Simulation summary

According to r²SCAN+rVV10, Bi substituting for Se in MnSe [P4/nmm] (1 in 16) (remark: doubtful) has a net spin magnetic moment per cell of 0.143 μ_B and a max. atomic spin moment m$_{s}$ of 4.217 μ_B.
At the HSE06 level, Au replacing Mg (AuMg) (site 2 of 3) in rhombohedral Mg$_{3}$MoO$_{6}$ [No. 146] (dopant: Au, 8.33%) shows a net spin magnetic moment per cell of 1 μ_B and a max. atomic spin moment m$_{s}$ of 0.531 μ_B.
At the HSE06 level, a neutral Co-on-Sc antisite (CoSc) in hexagonal Sc$_{2}$CoAl$_{3}$ [No. 194] (36-atom supercell) (remark: doubtful) shows a net spin magnetic moment per cell of 5.517 μ_B.
At the r2SCAN level, Bi replacing Sr (BiSr) in rhombohedral Sr$_{2}$AsI [No. 166] (sublattice concentration 1/14) shows a net spin magnetic moment per cell of 1 μ_B and a max. atomic spin moment m$_{s}$ of 0.173 μ_B.
According to HSE06, Cr substituting for Zn in ZnGa2O4 [I41/amd] (1 in 4) has a net spin magnetic moment per cell of 4 μ_B and a max. atomic spin moment m$_{s}$ of 3.615 μ_B.
At the r²SCAN+D3(BJ) level, I substituting for Te in Na5CuO2Te [P4/mmm] (1 in 4) shows a net spin magnetic moment per cell of 1 μ_B and a max. atomic spin moment m$_{s}$ of 0.020 μ_B.
According to rVV10, Al replacing Si (AlSi) in orthorhombic CuSiO$_{3}$ [No. 51] (dopant: Al, 12.5%) (remark: not the ground state) has a net spin magnetic moment per cell of 7 μ_B and a max. atomic spin moment m$_{s}$ of 0.626 μ_B.
According to PBEsol, a neutral F interstitial (F$_{\mathrm{i}}$) in tetragonal KBrF$_{4}$ [No. 140] (24-atom supercell) has a net spin magnetic moment per cell of 1 μ_B and a max. atomic spin moment m$_{s}$ of 0.356 μ_B.
At the r2SCAN level, Ge replacing In (GeIn) in tetragonal InPO$_{4}$ [No. 141] (sublattice concentration 1/6) shows a net spin magnetic moment per cell of 1 μ_B and a max. atomic spin moment m$_{s}$ of 0.277 μ_B.
At the TM level, a neutral vacant P site (VP) (site 4 of 4) in monoclinic GaAl$_{7}$N$_{4}$P$_{4}$ [No. 8] (48-atom supercell) shows a net spin magnetic moment per cell of 1.065 μ_B and a max. atomic spin moment m$_{s}$ of 0.115 μ_B.
At the HSE06 level, Sn substituting for Al in In7AlAs3Sb5 [P3m1] (1 in 4) (remark: doubtful) shows a net spin magnetic moment per cell of 0.000 μ_B and a max. atomic spin moment m$_{s}$ of 0.000 μ_B.
According to AM05, a neutral Al-on-Sb antisite (site 1 of 2) in Al2PSb [R3m] (72-atom cell) (remark: doubtful: the moment doesn't fit the electron count, so bands are partly filled on this k-mesh) has a net spin magnetic moment per cell of 0.504 μ_B and a max. atomic spin moment m$_{s}$ of 0.034 μ_B.